DFT results

When the exchange reaction AlF<sub>3</sub>(g) + SiCl(CH<sub>3</sub>)<sub>3</sub>(g) → AlClF<sub>2</sub>(g) + SiF(CH<sub>3</sub>)<sub>3</sub>(g) is calculated with ωB97X-D3(BJ), the Al-Cl distance (new bond, first product) is 2.06 Å, the Mayer bond order of the first product's new aluminum–chlorine bond is 1.27, the charge on Al in the first product from Hirshfeld population analysis is 0.75 e, the length of the new silicon–fluorine bond in the second reaction product is 1.62 Å, the Mayer bond order of the new Si-F bond in the second product is 1.07 and the Si Hirshfeld charge (product 2) is 0.45 e.